DFT results

crystal	symmetry	system	method	remark	result
trirutile nickel tantalate	-	$\mathrm{As_{Ni}}$, on 1 of 4 sublattice sites	r2SCAN	-	net magnetic moment of the simulation cell (spin only) 5 Bohr magnetons; highest spin moment of any atom 1.558 Bohr magnetons
CsAgPbF$_6$	P312	$\mathrm{Ga_{Pb}}$, 16.7% Ga-doped	PBEsol	doubtful: the moment doesn't fit the electron count, so bands are partly filled on this k-mesh	net magnetic moment of the simulation cell (spin only) 0.761 Bohr magnetons; highest spin moment of any atom 0.193 Bohr magnetons
R-phase BFO	-	$\mathrm{Li_{Bi}}$, on 1 of 8 sublattice sites	mBEEF	-	net magnetic moment of the simulation cell (spin only) 2 Bohr magnetons; highest spin moment of any atom 3.969 Bohr magnetons
Hf3RhCo2	P4/mmm	Fe substituting for Co, 1 in 8	AM05	doubtful	net magnetic moment of the simulation cell (spin only) 3.457 Bohr magnetons; highest spin moment of any atom 0.748 Bohr magnetons
L12 CoPt$_3$	-	$\mathrm{Rh_{Co}}$, on 1 of 8 sublattice sites	HSE12s	doubtful	net magnetic moment of the simulation cell (spin only) 29.02 Bohr magnetons
Ba$_2$FeWO$_6$ double perovskite	Fm$\bar{3}$m	$\mathrm{Cu_{Fe}}$, on 1 of 4 sublattice sites	r²SCAN+rVV10	-	net magnetic moment of the simulation cell (spin only) 13 Bohr magnetons; highest spin moment of any atom 3.815 Bohr magnetons
monoclinic magnesium tungsten oxide	-	$\mathrm{Na_{Mg}}$, on 1 of 4 sublattice sites	AM05	-	net magnetic moment of the simulation cell (spin only) 1 Bohr magnetons; highest spin moment of any atom 0.364 Bohr magnetons
Cd4Zn4SSe7	P3m1	neutral F interstitial, 48-atom cell	HSE06	doubtful	net magnetic moment of the simulation cell (spin only) 0.000 Bohr magnetons; highest spin moment of any atom 0.043 Bohr magnetons
Zn$_3$Mo$_2$O$_9$	P2$_1$/m	$\mathrm{H_{O}}$ (site 7 of 7), on 1 of 18 sublattice sites	N12	-	net magnetic moment of the simulation cell (spin only) 1.001 Bohr magnetons; highest spin moment of any atom 0.699 Bohr magnetons
NaBTiO$_4$	I$\bar{4}$	$\mathrm{Cd_{Na}}$, on 1 of 5 sublattice sites	r2SCAN	-	net magnetic moment of the simulation cell (spin only) 1 Bohr magnetons; highest spin moment of any atom 0.295 Bohr magnetons
ordered In$_{0.6}$Al$_{0.4}$P$_{0.4}$As$_{0.6}$	Imm2	neutral $\mathrm{As_{i}}$, 30-atom simulation cell	PBEsol	doubtful	net magnetic moment of the simulation cell (spin only) 0.491 Bohr magnetons; highest spin moment of any atom 0.075 Bohr magnetons
CaPdF$_5$	C2/c	$\mathrm{O_{F}}$ (site 1 of 3), 10% O-doped	EV93	-	net magnetic moment of the simulation cell (spin only) 1 Bohr magnetons; highest spin moment of any atom 0.650 Bohr magnetons
Rb$_4$MnBr$_6$	R$\bar{3}$c	neutral $\mathrm{H_{i}}$, 44-atom simulation cell	PBEsol	-	net magnetic moment of the simulation cell (spin only) 19 Bohr magnetons; highest spin moment of any atom 4.496 Bohr magnetons
ilmenite-type zinc metastannate	R$\bar{3}$	$\mathrm{Be_{Sn}}$, on 1 of 8 sublattice sites	MS0	-	net magnetic moment of the simulation cell (spin only) 2 Bohr magnetons; highest spin moment of any atom 0.335 Bohr magnetons
zinc-blende MgSe	F-43m	Rh substituting for Mg, 1 in 27	r2SCAN	-	net magnetic moment of the simulation cell (spin only) 3.001 Bohr magnetons; highest spin moment of any atom 1.814 Bohr magnetons
LiBaOH	P4/nmm	neutral $\mathrm{Vac_{H}}$, 32-atom simulation cell	r²SCAN+D3(BJ)	-	net magnetic moment of the simulation cell (spin only) 1 Bohr magnetons; highest spin moment of any atom 0.017 Bohr magnetons